4H-SiC, defect pair of boron substituting for silicon and gallium substituting for silicon, 4H polytype, charge -1, C1 symmetry, local vibrational mode: the highest of 3, in a phonon gap / DFT (r2SCAN) (remark: its lab check passed, but had no case like this) / Δω_harm (¹¹B→¹⁰B at defect B): 4.3 cm^-1 / harmonic wavenumber shift on replacing ¹²C with ¹³C at a neighboring site 1.76 Å from the defect B atom: -6.5 cm^-1
cubic In2O3, oxygen self-interstitial, charge -2, C3 symmetry, local vibrational mode: the 2nd highest of 3, mostly of atoms other than the defect's O / DFT (r2SCAN) (remark: its lab check passed, but had no case like this) / ν_harm(¹⁸O) − ν_harm(¹⁶O) for isotopic substitution of the defect O: -0.8 cm^-1